With N12, we obtain for a neutral Ni vacancy in VMnIrNi in Pmmm (32-atom cell) (remark: doubtful) a density of states within about 0.4 eV of the Fermi level of 1.006 states/eV per atom, a spin polarisation near the Fermi level of -14.32 %, a net spin moment of the cell of 15.38 μB and a largest spin moment on one atom of 2.519 μB.

With DFT (r2SCAN), we obtain for a neutral Si vacancy (V_{Si}) in YbPd2Si2 in I4/mmm (calculated in a cell of 25 atoms) a density of states within about 0.4 eV of the Fermi level of 0.478 states/eV per atom.